First-principles data

r²SCAN predicts that WH2 (space group P63mc) has a density ρ of 14.76 g/cc, an E_compound − E_competing phases of 286 meV per atom, a crystal binding energy relative to isolated atoms of 3.93 eV per atom and a Fermi-level density of states of 0.23 per eV per atom.
r²SCAN predicts that LiZnP (space group P4/nmm) has a density ρ of 3.57 g/cc, an E_compound − E_competing phases of 98 meV per atom and a crystal binding energy relative to isolated atoms of 2.70 eV per atom.
r²SCAN predicts that ScRh4Al6 (space group P-6m2) has a density ρ of 5.99 g/cc, a crystal binding energy relative to isolated atoms of 5.12 eV per atom and a Fermi-level density of states of 0.384 per eV per atom.
r2SCAN+rVV10 predicts that ScNiGa5 (space group P4/mmm) has a density ρ of 6.81 g/cc, an E_compound − E_competing phases of -6 meV per atom, a crystal binding energy relative to isolated atoms of 3.95 eV per atom and a Fermi-level density of states of 0.33 per eV per atom.
r²SCAN predicts that PdSe2 (space group Pnnm) has a density ρ of 6.26 g/cc and a crystal binding energy relative to isolated atoms of 3.33 eV per atom. Measurements on PdSe2 (distorted pyrite-type orthorhombic, Pbca) find a density of 6.77 g/cm³.
r2SCAN+rVV10 gives CaPbCu2Te3 (space group Pnma) a density ρ of 6.46 g/cc, an E_compound − E_competing phases of 104 meV per atom and a crystal binding energy relative to isolated atoms of 3.63 eV per atom.
rev-vdW-DF2 predicts that PbI2 (space group P4/nmm) has a density ρ of 6.64 g/cc and an E_compound − E_competing phases of 136 meV per atom. In the lab, PbI2 (hexagonal (brucite type), P-3m1) shows a density of 6.16 g/cm³.
r2SCAN+rVV10 predicts that Tl2TiO3 (space group Pnma) has a density ρ of 7.50 g/cc, an E_compound − E_competing phases of -33 meV per atom and a crystal binding energy relative to isolated atoms of 5.12 eV per atom.